{"formula": "O vacancy with added F near the interface of orthorhombic Hf0.5Zr0.5O2(100) on amorphous SiO2", "case": "0.3 Å from interface 1, on the orthorhombic Hf0.5Zr0.5O2 side", "xc": "DFT-HSE06", "remark": "one site in one model; shallow levels aren't counted", "stable charge across the gap of orthorhombic Hf0.5Zr0.5O2 [e]": 1}